Calculated properties

| compound | system | theory | remark | result |
|---|---|---|---|---|
| gas-phase conversion of IrCl(CO)3 to Ir(SiCl3)(CO)3 via silylation by SiHCl3 with release of HCl | - | PBE0-D3(BJ)//ωB97X-D3(BJ) | not checked against measurements | enthalpy of the singlet transition state for step 2 of 2 relative to the separated reactants at 298 K 31.5 kJ mol⁻¹ |
| formation of CH3B(CH3)GeH2CH3 from B(CH3)3 and GeH2 via gas-phase insertion | - | CCSD(T)//ωB97X-D3(BJ) | the same calculation in ωB97M-V missed its lab check on activation energies; its basis overbinds saddles with such heavy atoms, so the barrier is probably too low | enthalpy of the singlet transition state for step 2 of 2 relative to the separated reactants at 298 K -61.4 kJ mol⁻¹ |
| gas-phase protolysis TiCpCl3 + N2H4 → Ti(NH2NH)CpCl2 + HCl | - | PW6B95-D3(BJ)//ωB97X-D3(BJ) | the same calculation in ωB97M-V missed its lab check on activation energies; one step's saddle wasn't found in DFT | enthalpy of the singlet transition state for step 1 of 2 relative to the separated reactants at 298 K 4.5 kJ mol⁻¹ |
| formation of Sc(N(CH3)2)2(SiH3) and SiH3N(CH3)2 from Sc(N(CH3)2)3 and Si2H6 in the gas phase | - | PW6B95-D3(BJ)//ωB97X-D3(BJ) | not checked against measurements | enthalpy of the singlet transition state for step 2 of 2 relative to the separated reactants at 298 K -21.0 kJ mol⁻¹ |
| gas-phase proton-transfer reaction PtF6 + CH3OH → Pt(CH3O)F5 + HF | - | PBE0-D3(BJ)//ωB97X-D3(BJ) | the same calculation in ωB97M-V missed its lab check on activation energies; strong spin-orbit coupling is left out | TS enthalpy at 298 K vs. separated reactants (triplet path, step 2 of 2) -28.7 kJ mol⁻¹ |
| the gas-phase reaction Ru(C2H5)Cp(CO)2 + SiF(OH)(OSiH3)2 → Ru(OSiF(OSiH3)2)Cp(CO)2 + C2H6 | second reactant: a molecular model of a silanol beside a fluoride; surface modeled: silica | ωB97M-V//ωB97X-D3(BJ) | not checked against measurements; one step's saddle wasn't found in DFT | enthalpy of the singlet transition state for step 1 of 2 relative to the separated reactants at 298 K 107.8 kJ mol⁻¹ |
| gas-phase conversion of IrCl(CO)3 to Ir(SiHCl2)(CO)3 via silylation by SiH2Cl2 with release of HCl | - | PBE0-D3(BJ)//ωB97X-D3(BJ) | not checked against measurements | enthalpy of the singlet transition state for step 2 of 2 relative to the separated reactants at 298 K 33.4 kJ mol⁻¹ |